Computed values

Calculations on a (100)-oriented Hf5N4 surface [I4/m] (10.6 Å thin film) with HSEsol (remark: doubtful: it includes the strain energy of another functional's geometry) yield a surface energy γ of 2.42 J/m^2.
Calculations on K8Na4P2BiSb [Imm2] with MACE-MPA-0 (machine-learned potential) yield a cell volume per atom of 34.9 Å³ per atom.
With HSE06, we obtain for a neutral missing Mo atom (Va(Mo)) (next to 3 Mo and 11 V) in V13Mo3 [Amm2] (supercell size: 32 atoms) an electronic DOS in a window of about ±0.4 eV centered on the Fermi energy of 0.978 states/eV per atom.
With r²SCAN+D3(BJ), we obtain for neutral interstitial Se (Se(i)) in ordered Zr0.2Ti0.8Se2 [P-3m1] (supercell size: 45 atoms) a largest atomic shift in the host crystal of 0.654 Å.
Calculations on Mn substituting for vanadium (Mn(V)) in TaV2 Laves phase [Fd-3m] (1 out of 16) with MS-PBEl yield an electronic DOS in a window of about ±0.4 eV centered on the Fermi energy of 1.161 states/eV per atom.
Calculations on Zr2NbSi2 [P4/mbm] with OFR2 yield an electronic DOS in a window of about ±0.4 eV centered on the Fermi energy of 0.497 states/eV per atom.
With BEEF-vdW, we obtain for Ru7CuAl6 [P4/mmm] (remark: doubtful: it includes the strain energy of another functional's geometry) a ΔEf of -0.49 eV/atom.
Calculations on a (11-20)-oriented MgAuP surface [P3m1] (4.1 Å thin film) with MACE-MPA-0 (machine-learned potential) yield a surface energy γ of 0.50 J/m^2.
With PBEsol, we obtain for Cd substituting for In (CdIn) in Mg2NbIn [P4/mmm] (1 out of 8) a substitution energy E_sub of 0.31 eV.
With r2SCAN, we obtain for ordered Cd0.5Zn0.5O [P2] a lattice parameter along the a axis of 4.907 Å, a cell parameter along the b axis of 4.851 Å and a length of lattice vector c of 7.455 Å.
Calculations on Ru substituting for Sn in L12 Pt3Sn [Pm-3m] (1 in 8) with HSE06 (remark: doubtful) yield a net magnetic moment of the simulation cell (spin only) of 5.562 Bohr magnetons.
With HSE06, we obtain for a (100)-oriented Zr4Ag3 surface [I4/mmm] (8.4 Å thin film) (remark: doubtful: it includes the strain energy of another functional's geometry) a surface energy γ of 1.75 J/m^2.
Calculations on LaIBr [P21/m] with rVV10 yield a bulk modulus B of 20 GPa.
Calculations on As substituting for S (AsS) (next to 1 Mo and 2 W) in a sheet of ordered W0.5Mo0.5STe (1 out of 12) with PBEsol (remark: doubtful) yield a work function φ of 4.25 eV.
With TM, we obtain for MgScAg10 [Imm2] an electronic DOS in a window of about ±0.4 eV centered on the Fermi energy of 0.410 states/eV per atom.
With HISS, we obtain for a (110)-oriented La2Ti2O7 surface [C2/m] (11.6 Å thin film) a CBM depth below vacuum of 1.47 eV.
Calculations on a (001)-oriented ordered CdS0.5Se0.5 surface [Pmmn] (7.8 Å thin film) with HISS yield a calculated band gap Eg of 1.11 eV.
Calculations on neutral Ar at an interstitial site (Ar(i)) in Sr2HgGe [Fm-3m] (32-atom host supercell, chemical potentials taken from the elemental phases) with r2SCAN (remark: doubtful) yield a formation energy of 3.87 eV.
With r²SCAN+rVV10, we obtain for P substituting for S (PS) (site 3 of 4) in Mg3Zn3S4Se2 [P3m1] (6.25% P-doped) (remark: doubtful: the moment doesn't fit the electron count, so bands are partly filled on this k-mesh) a net magnetic moment of the simulation cell (spin only) of 0.794 Bohr magnetons and a maximum site-projected spin moment of 0.264 Bohr magnetons.
Calculations on Ga substituting for Cr (GaCr) in A15 Cr3Ge (1 out of 24) with HSE06 yield an electronic DOS in a window of about ±0.4 eV centered on the Fermi energy of 0.497 states/eV per atom.
With SevenNet-l3i5 (machine-learned potential), we obtain for RuCo2Ni3Cu2 [C2/m] a ΔEf of 0.11 eV/atom.
Calculations on the (100) surface of TaW4Mo4 [I4/mmm] (4.7 Å film) with HSE06 yield a calculated band gap Eg of 0.00 eV.
With LDA, we obtain for a (010)-oriented ScAgF4 surface [P2_1/c] (5.2 Å thin film) an ionization potential (IP) of 7.08 eV.
Calculations on Ag substituting for Ge in GeBi2Te4 [R-3m] (1 in 4) with r²SCAN+rVV10 yield a lattice parameter along the a axis of 4.325 Å, a length of lattice vector c of 41.37 Å, a ⟨d⟩ from the doped site to its 6 NNs of 2.987 Å and a change in average atomic volume of -1.875 %.
Calculations on a (110)-oriented ThNiPb surface [F-43m] (11.6 Å thin film) with TM yield a work function φ of 3.54 eV.
With r2SCAN, we obtain for a (010)-oriented HgZn2SSe2 surface [Imm2] (6.1 Å thin film) a calculated smallest valence-to-conduction band gap at the same k-point of 1.525 eV.
Calculations on Lu substituting for Sr (LuSr) in LiSrP [P-6m2] (1 out of 8) with r2SCAN yield a net magnetic moment of the simulation cell (spin only) of 0.999 Bohr magnetons and a maximum site-projected spin moment of 0.067 Bohr magnetons.
With WC, we obtain for a (11-20)-oriented ordered ScTe0.5Se0.5 surface [P-6m2] (9.7 Å thin film) (remark: doubtful: it includes the strain energy of another functional's geometry) a surface energy γ of 0.93 J/m^2.
With HSE06, we obtain for vanadium substituting for Mo (next to 4 S and 2 Te) in a sheet of ordered MoS1.5Te0.5 (1 out of 12) (remark: doubtful) an ionization potential (IP) of 6.31 eV.
With PBEsol, we obtain for Ti3CuAl2 [P2/m] a bulk modulus B of 126 GPa.
Calculations on a neutral missing Cd atom (VCd) (site 1 of 5) in Cd5ZnS3Se3 [Pm] (24-atom host supercell, chemical potentials taken from the elemental phases) with r2SCAN yield a formation energy of 4.11 eV.
Calculations on a (0001)-oriented YF3 surface [P-3c1] (10.4 Å thin film) with AM05 yield an ionization potential (IP) of 8.56 eV.